Task: estimate the r2SCAN result for trigonal Al3 As4 In3 N2 (space group No. 156).
Answer: volume 21 Å³/atom